compound & method & remark & thermochemical threshold Eth(0 K) [eV] \\
\hline
Cl⁺ fragment ion production via e⁻ + YCl3(OH2) → YCl2(OH2) + Cl⁺ + 2e⁻ in the gas phase & B2GP-PLYP-D3(BJ)//ωB97X-D3(BJ) & not checked against measurements & 18.50 \\